fourth transition state in the aqueous cleavage of the Si-O bond of SiF3-OSiH3 (a cluster model of SiO2) by water (helped by H3PO4), 3 further explicit waters, etchant at 1 mol/L, associative path; at this point: Si-O breaks by B3LYP-D4/C-PCM → length of the Si–O bond to the leaving group 2.535 Å, abs(ν_imag) 90 cm^-1
first transition state for Si–O bond cleavage in Si(OSiH3)2(OH)-OSiH3 (SiO2 cluster model) by H3PO4 in water, 3 further explicit waters, etchant at 1 mol/L, associative path; at this point: Si-O forms and 2 H transfers by B3LYP-D4/C-PCM → length of the Si–O bond to the leaving group 1.813 Å, abs(ν_imag) 525 cm^-1, interatomic distance r(Si-O) for the developing bond 1.885 Å, entering group–reaction centre–leaving group angle 177 degrees
second transition state in the aqueous cleavage of the Si-O bond of Si(OH)F2-OSi(OH)3 (a cluster model of SiO2) by HF2⁻ with NH4⁺, 3 further explicit waters, etchant at 1 mol/L, its parts already together, associative path; at this point: Si-F forms and H transfer by B3LYP-D4/C-PCM → length of the Si–O bond to the leaving group 1.693 Å, abs(ν_imag) 112 cm^-1, interatomic distance r(Si-F) for the developing bond 2.298 Å, entering group–reaction centre–leaving group angle 85 degrees
first transition state in the aqueous cleavage of the Si-O bond of Si(OH)2-O in the ring Si(OH)2O(Si(OH)2O)2 (a cluster model of strained SiO2) by OH⁻, 3 further explicit waters, etchant at 1 mol/L, associative path; at this point: Si-O forms and 2 H transfers by B3LYP-D4/C-PCM → length of the Si–O bond to the leaving group 1.754 Å, abs(ν_imag) 963 cm^-1, interatomic distance r(Si-O) for the developing bond 1.869 Å, entering group–reaction centre–leaving group angle 178 degrees
complex formed between CH3CH2OH and SiH(NH2)3 in the gas phase before they react to yield H2 and Si(NH2)3(OCH2CH3), singlet; second reactant: a molecular model of a hydride on nitride; surface modeled: silicon nitride by ωB97X-D3(BJ) → distance between the Si and O atoms that become bonded in the reaction 3.60 Å, Mayer bond order of the Si–O bond formed in the reaction 0.00
first intermediate in the aqueous cleavage of the Si-O bond of Si(CH3)(OH)2-OSiH3 (a cluster model of a low-k organosilicate) by H2F3⁻, 3 further explicit waters, etchant at 1 mol/L, associative path; at this point: adduct by B3LYP-D4/C-PCM → length of the Si–O bond to the leaving group 1.665 Å, new-bond length d(Si–F) 1.730 Å, angle between the newly bound group and the leaving group at the reaction center 92 degrees
first intermediate in the aqueous cleavage of the Si-O bond of Si(OSiH3)F2-OSiH3 (a cluster model of SiO2) by acid hydrolysis with H3O⁺, 3 further explicit waters, etchant at 1 mol/L, associative path; at this point: adduct by B3LYP-D4/C-PCM → length of the Si–O bond to the leaving group 1.629 Å
second transition state in the aqueous cleavage of the Si-O bond of Si(OH)2-O in the ring Si(OH)2O(Si(OH)2O)2 (a cluster model of strained SiO2) by water (helped by H3PO4), 3 further explicit waters, etchant at 1 mol/L, associative path; at this point: Si-O breaks and 3 H transfers by B3LYP-D4/C-PCM → length of the Si–O bond to the leaving group 1.898 Å, abs(ν_imag) 497 cm^-1